compound & system & theory & remark & result \\
\hline
second transition state in the aqueous oxidation of the Si-C bond of Si(OH)2F-CH2SiH3 (a cluster model of SiC or SiCO) by H2SO5 & 3 further explicit waters, etchant at 1 mol/L, its parts already together, multistep oxidation; at this point: C-O forms, Si-C breaks, O-O breaks and 2 H transfers & ωB97M-V/SMD//B3LYP-D4 & probably too high, as this functional overestimates saddles with a long O-O bond & Wiberg bond index of the Si–C bond to the leaving group 0.51; partial charge on the central Si from IAO population analysis 1.90 e; net atomic charge of the leaving C from IAO population analysis -0.99 e \\
second transition state in the aqueous cleavage of the Si-C bond of SiH-CH2 at a corner of the cage Si4(CH2)6, whose other corners bear H (a cluster model of SiC) by acid hydrolysis with H3O⁺ & 3 further explicit waters, etchant at 1 mol/L, dissociative path; at this point: Si-C breaks & ωB97M-V/SMD//B3LYP-D4 & - & Wiberg bond index of the Si–C bond to the leaving group 0.23; partial charge on the central Si from IAO population analysis 1.34 e; net atomic charge of the leaving C from IAO population analysis -0.91 e \\
the first transition state in the aqueous cleavage of the Si-C bond of Si(OH)2F-CH3 (a cluster model of a low-k organosilicate) by HF with H3O⁺ & 3 further explicit waters, etchant at 1 mol/L, its parts already together, associative path; at this point: Si-F forms and H transfer & ωB97M-V/SMD//B3LYP-D4 & - & Wiberg bond index of the Si–C bond to the leaving group 0.80; partial charge on the central Si from IAO population analysis 1.88 e; net atomic charge of the leaving C from IAO population analysis -0.94 e; Wiberg bond index of the forming Si–F bond 0.19 \\
the intermediate in the aqueous cleavage of the Si-C bond of Si(OSiH3)(OH)2-CH3 (a cluster model of a low-k organosilicate) by water (helped by NH3) & 3 further explicit waters, etchant at 1 mol/L, associative path; at this point: adduct & ωB97M-V/SMD//B3LYP-D4 & - & Wiberg bond index of the Si–C bond to the leaving group 0.75; partial charge on the central Si from IAO population analysis 1.77 e; net atomic charge of the leaving C from IAO population analysis -0.92 e \\
the first transition state in the aqueous cleavage of the Si-C bond of Si(OSiH3)2(OH)-CH3 (a cluster model of a low-k organosilicate) by NH2O⁻ & 3 further explicit waters, etchant at 1 mol/L, associative path; at this point: 2 Si-O bonds form and H transfer & ωB97M-V/SMD//B3LYP-D4 & - & Wiberg bond index of the Si–C bond to the leaving group 0.76; partial charge on the central Si from IAO population analysis 1.71 e; net atomic charge of the leaving C from IAO population analysis -0.88 e \\